{"compound": "potassium sodium gold antimonide KNaAuSb", "space_group": "No. 59", "system": "(021) surface plane", "method": "r²SCAN+rVV10", "surface energy per unit area [J/m2]": 0.47}
{"compound": "Cs2Au3Zn3 intermetallic", "space_group": "No. 166", "system": "(0001) surface plane", "method": "r2SCAN", "surface energy per unit area [J/m2]": 0.31}
{"compound": "PON", "space_group": "No. 46", "system": "(010) surface plane", "method": "r2SCAN", "surface energy per unit area [J/m2]": 1.08}
{"compound": "Sc3Os3Ge2B", "space_group": "Pnma", "system": "(101) surface", "method": "r2SCAN", "surface energy per unit area [J/m2]": 1.63}
{"compound": "HfTaCo intermetallic", "space_group": "No. 127", "system": "(210) surface plane, spin polarization neglected", "method": "r2SCAN", "surface energy per unit area [J/m2]": 2.44}
{"compound": "Ge2TeI2", "space_group": "No. 166", "system": "(01-18) surface plane", "method": "r2SCAN", "surface energy per unit area [J/m2]": 0.08}
{"compound": "zinc beryllium telluride ZnBe3Te4", "space_group": "No. 5", "system": "(102) surface plane", "method": "r2SCAN", "surface energy per unit area [J/m2]": 0.40}
{"compound": "ordered Hf0.5Ti0.5Nb", "space_group": "No. 216", "system": "(210) surface plane", "method": "PBEsol", "surface energy per unit area [J/m2]": 2.08}